Simulation summary

formula; space group; system; method; remark; calculated largest energy gap near the Fermi level [eV]; calculated highest occupied to lowest unoccupied eigenvalue gap [eV]
MgZnS2; P-4m2; Sb substituting for Zn, 1 in 8; r²SCAN; -; 1.116; 0.709
trigonal ordered ZrSnS1.5Se2.5; P3m1, No. 156; neutral Sn on the Se site (site 5 of 5), supercell size: 36 atoms; r²SCAN; doubtful: the moment doesn't fit the electron count, so bands are partly filled on this k-mesh; 0.233; 0.000